When the reaction Y(MeCp)3 → Y(MeCp)2* + MeCp* (Y(MeCp)3 = tris(methylcyclopentadienyl)yttrium) at a full inhibitor layer of aniline (bound by aniline → C6H6N* + ½ H2; 4.5 per nm²), less one molecule per cell, on pristine (100) surface of TiN (surface cell area 1.78 nm²) is calculated with r2SCAN+rVV10 (remark: not checked against measurements; a surface atom is drawn up, over an unknown barrier; from a constrained structure, not a true saddle), the transition-state energy (relative to the separated reactants) is 6.22 eV, the activation barrier (from the adsorbed state) is 7.03 eV and the shift of the transition-state energy by the inhibitor (inhibited less uninhibited surface, each at its best site) is 6.85 eV.
We ran rev-vdW-DF2//r2SCAN+rVV10 on the reaction AlEt3 → AlEt2* + Et* (AlEt3 = triethylaluminium) at a full inhibitor layer of aniline (bound by aniline → C6H6N* + ½ H2; 5.4 per nm²), less one molecule per cell, on bare Cu(111) (1.48 nm² cell) (remark: not checked against measurements; from a constrained structure, not a true saddle) and found that its transition-state energy (relative to the separated reactants) is 2.78 eV, its activation barrier (from the adsorbed state) is 3.41 eV and its shift of the transition-state energy by the inhibitor (inhibited less uninhibited surface, each at its best site) is 3.64 eV.
We ran HSE06-D3(BJ)//r2SCAN+rVV10 on the reaction HfCl4 → HfCl3* + Cl* at a full inhibitor layer of butanoic acid (bound by nPrCOOH + OH* → C4H7O2* + H2O; 5.0 per nm²) on amorphous HfO2 with 6.7 OH per nm² (1.19 nm² cell) (remark: not checked against measurements; one patch of a glass that a learned potential made; the inhibitors move aside, over an unknown barrier; the top may be a constrained point on the way into the layer; the top of the way in, as none of the reaction's own was located) and found that its transition-state energy (relative to the separated reactants) is 0.66 eV and its shift of the transition-state energy by the inhibitor (inhibited less uninhibited surface, each at its best site) is 3.03 eV.
When the reaction Hf(NMe2)4 → C8H23HfN4* + H* (by C-H scission; Hf(NMe2)4 = tetrakis(dimethylamido)hafnium) at a full inhibitor layer of (3-aminopropyl)triethoxysilane (bound by APTES → SiC7H18NO2* + C2H5O*; 1.3 per nm²) on bare W(110) (1.48 nm² cell) is calculated with r2SCAN+rVV10 (remark: not checked against measurements; the reference layer relaxed to a lower form), the transition-state energy (relative to the separated reactants) is 1.00 eV, the activation barrier (from the adsorbed state) is 1.71 eV and the shift of the transition-state energy by the inhibitor (inhibited less uninhibited surface, each at its best site) is 4.62 eV.
We ran optB88-vdW//r2SCAN+rVV10 on the reaction [C6H15O3Si]* + HfCp2Me2 → Me* + [C6H15O3Si]Hf(C5H5)2Me* (HfCp2Me2 = bis(cyclopentadienyl)dimethylhafnium) at a full inhibitor layer of trimethoxy(propyl)silane (bound by Si(nPr)(OMe)3 → SiC6H15O3* + ½ H2; 1.9 per nm²), less one molecule per cell, on Ru(0001) (clean surface) (surface cell area 1.57 nm²) (remark: not checked against measurements; from a constrained structure, not a true saddle) and found that its transition-state energy (relative to the separated reactants) is 0.01 eV and its activation barrier (from the adsorbed state) is 1.39 eV.